Simulation summary

La2Cu2Te3Se [P21], pair: Se Te
functional: a learned potential
cost of the cheapest exchange of two atoms by a learned potential, in cells that it relaxed and DFT didn't: -0.35 eV
height of the lowest other order in the smallest cells, or in any if it lies clearly below the crystal, by a learned potential, in cells that it relaxed and DFT didn't: -15 meV per atom

LiMgTiTaO6 [R3], pair: Li Mg
functional: a learned potential
cost of the cheapest exchange of two atoms by a learned potential, in cells that it relaxed and DFT didn't: -0.03 eV
height of the lowest other order in the smallest cells, or in any if it lies clearly below the crystal, by a learned potential, in cells that it relaxed and DFT didn't: -3 meV per atom

Ti3Ru6AlSi2 [Immm], pair: Al Si
functional: a learned potential
cost of the cheapest exchange of two atoms by a learned potential, in cells that it relaxed and DFT didn't: 0.03 eV
height of the lowest other order in the smallest cells, or in any if it lies clearly below the crystal, by a learned potential, in cells that it relaxed and DFT didn't: 2 meV per atom

Rh3Ni3LuAs4 [P-6m2, no. 187], pair: Ni Rh
functional: a learned potential
cost of the cheapest exchange of two atoms by a learned potential, in cells that it relaxed and DFT didn't: 0.14 eV
height of the lowest other order in the smallest cells, or in any if it lies clearly below the crystal, by a learned potential, in cells that it relaxed and DFT didn't: 14 meV per atom